DFT results

| Formula | Symmetry | Case | Functional | Result |
|---|---|---|---|---|
| KCaBrI2 | P21/m | (010) surface, 9.1 Å film | LDA | electron affinity 2.1 eV |
| SnPtS2Te2 | Imm2 | (010) surface, 7.8 Å film | r²SCAN | calculated smallest direct gap 0.559 eV |
| LaH6P3O12 | #143 | As(P) center, substituted fraction x = 1/9 | HSE06 | lattice constant a 6.803 Å; lattice constant c 6.186 Å; mean distance from the doped site to its 4 nearest neighbours 1.685 Å; change in volume per atom 0.906 % |
| Zn5S2SeTe2 | #160 | (11-20) surface, slab thickness = 6.0 Å | LDA | calculated band gap 2.0 eV |